Q: What does PET-MAD-S 1.6 (machine-learned potential) give for orthorhombic TiNbO4(100) [Cmmm] (13.4 Å thick layer)?
A: The γ_surf is 0.7 J m-2.